MACE-MPA-0 (machine-learned potential) run on SrHfPb2O6 (space group F-43m) finished: volume = 14.9 Å³/atom
r²SCAN run on AgOsTaO6 (space group P312), -2% (0001) biaxial strain finished: volume = 12.4 Å³/atom
LDA run on Ga2HfF8 (space group C2/m) finished: formation energy = -3.25 eV/atom
SevenNet-0 (machine-learned potential) run on Cd2SSe (space group C2/m) finished: volume = 22.3 Å³/atom
PET-OMat-S (machine-learned potential) run on Cu2CoSc3 (space group P4/mmm) finished: formation energy = -0.31 eV/atom
HSE06 run on RaSb2O6 (space group P-31m), +1.5% (0001) biaxial strain finished: volume = 16.7 Å³/atom
HSE06+D3 run on PtZrS4 (space group P2/m), -0.5% [001] uniaxial strain finished: theoretical smallest direct gap = 1.844 eV, energy relative to the unstrained cell = 0.170 meV/atom, uniaxial stress, positive in tension = -0.450 GPa
LDA run on NiFe2W (space group P4/mmm), +0.8% (001) biaxial strain finished: density of states within about 0.2 eV of the Fermi level = 0.901 states/eV per atom, mean Fermi velocity = 2.712 10⁵ m/s, largest spin moment on one atom = 0.000 μB
r²SCAN run on Co3FeSi2 (space group C2/m), at 2.5 GPa finished: magnetic moment = 0.96 μB/atom
PBEsol run on Al5GaAs6 (space group Pmm2), -1.2% (001) biaxial strain finished: longest distance from Al to its first shell of neighbours = 2.451 Å, strain normal to the (001) plane = 1.184 %
SevenNet-0 (machine-learned potential) run on GaTiBr6 (space group R-3) finished: elastic constant C44 = 13.26 GPa, Poisson's ratio (Hill average) = 0.184, longitudinal speed of sound in a polycrystal = 2.731 km/s, transverse speed of sound in a polycrystal = 1.699 km/s, elastic Debye temperature = 181.3 K
HSE06 run on barium tin oxide (space group R-3m) finished: formation energy = -2.15 eV/atom
HSE06+D3(BJ) run on AgSbS16F6 (space group C2/c), at 0.5 GPa (remark: doubtful) finished: electron effective mass = 1.71 m_e
LDA run on BiPt2PdTe (space group P21/m) (remark: doubtful: it includes the strain energy of another functional's geometry) finished: formation energy = -0.04 eV/atom
HSE06 run on Ge4SOTe2 (space group Fmm2) finished: density = 4.497 g/cm³, mean distance to the nearest neighbour = 2.325 Å, lattice constant a = 8.066 Å, lattice constant b = 12.08 Å, lattice constant c = 9.003 Å, mean distance from the O site to its 6 nearest neighbours = 2.957 Å
r²SCAN run on InAgGd (space group P-62m) finished: density of states within about 0.2 eV of the Fermi level = 0.455 states/eV per atom, spin polarisation near the Fermi level = -9.12 %, largest spin moment on one atom = 6.873 μB